Simulation summary

niobium tungsten chloride (NbWCl$_8$) (C2, no. 5) was studied in PET-MAD-S 1.6 (machine-learned potential) (remark: doubtful: it includes the strain energy of another functional's geometry), where its energy of mixing from WCl4 and NbCl4 in the C2/m structure equals 9.364 meV/atom.